{"formula": "2H-WSe2", "case": "Nb substitutional on W next to an O substitutional on Se, 2H polytype, at the measured lattice, charge -1, atom: Nb with 1 O at 2.11 Å and 5 Se at 2.56 to 2.58 Å, part of the defect", "xc": "r2SCAN meta-GGA", "Nb Bader charge q (ground state) [e]": 1.57}
{"formula": "W2C", "sg": "P-31m", "case": "vacancy-mediated migration of Nb, W-site substitutional–vacancy pair, vacancy also on the W site", "xc": "r2SCAN meta-GGA", "Q_Bader(Nb), lowest-energy state [e]": 1.34, "magnetic moment of the niobium atom in the minimum-energy configuration [Bohr magnetons]": 0, "relaxation volume Ω_rel of the lowest-energy state [Å3]": -2.0, "closest Nb-C contact in the lowest-energy structure [Å]": 2.14}
{"formula": "RuTi", "sg": "Pm-3m", "case": "vacancy-mediated migration of Nb, Ti-site substitutional–vacancy pair, vacancy also on the Ti site", "xc": "r2SCAN meta-GGA", "Bader charge on Nb at the saddle point [e]": 1.16, "magnetic moment of Nb at the transition state [Bohr magnetons]": 0, "relaxation volume ΔV_rel at the transition state [Å3]": 1.5, "minimum Nb-Ru distance at the transition state [Å]": 2.41}